DFT results

With RPBE, we obtain for the (10-12) surface of V7S8 (P3121) a ΔE_N (RPBE) of -1.11 eV.

Calculations on the (001) surface of Ti2ZnBi (I4/mmm) (sites: 1) with RPA, on RPBE's structures yield a ΔE_H* (RPA) of -0.76 eV, an adsorption energy of OH in the random phase approximation of -1.28 eV and a RPA adsorption energy of H relative to that of OH of 0.53 eV.

With DFT (r2SCAN), we obtain for Dy$_{2}$O$_{3}$ (R$\bar{3}$m, no. 166) a Wulff-shape surface energy Σγ_hkl A$_{hkl}$/ΣA_hkl of 0.80 J/m2, a surface area fraction of the dominant form on the equilibrium crystal shape of 67 %, a flatness of the Wulff construction of 3.94 and an E$_{f}$ of a 5 nm nanoparticle of -3.712 eV per atom.

With DFT (r2SCAN), we obtain for CdSiN$_{2}$ (100) (Pna2$_{1}$, no. 33) a ΔE$_{ads}$ of undissociated CH$_{4}$ at the r²SCAN level of -0.18 eV.